{"formula": "SrCaNi₈Sn₄ intermetallic", "sg": "#97", "case": "+1.6% (110) biaxial strain", "xc": "DFT-r2SCAN", "volume [A^3/atom]": 17}